Computed values

Task: estimate the r²SCAN result for Nb3V2B6 (space group Cmmm).
Answer: D(E_F) 0.31 per eV per atom

Q: What does r²SCAN give for tetragonal Rh-Au compound RhAu4 (space group I4/m)?
A: The D(E_F) is 0.46 per eV per atom.

Q: What does r²SCAN give for orthorhombic lanthanum iron copper silicide (La3Fe2Cu2Si4) (space group Immm)?
A: The D(E_F) is 0.49 per eV per atom.

Q: What does r²SCAN give for orthorhombic nickel tin antimonide (Ni8Sn2Sb) (space group Immm)?
A: The D(E_F) is 0.61 per eV per atom.

Q: What does r²SCAN give for tetragonal titanium tantalum ruthenium boride (TiTa2Ru5B2) (space group P4/mbm)?
A: The D(E_F) is 0.22 per eV per atom.

Task: estimate the r²SCAN result for Mg2Rh2Ga3 (space group C2/m).
Answer: D(E_F) 0.32 per eV per atom

Q: What does r²SCAN give for rhombohedral Sr-Pd-Au compound SrPd2Au (space group R-3m)?
A: The D(E_F) is 0.29 per eV per atom.

Task: estimate the r²SCAN result for orthorhombic Sr-Ag-In compound Sr3Ag2In9 (space group Immm).
Answer: D(E_F) 0.24 per eV per atom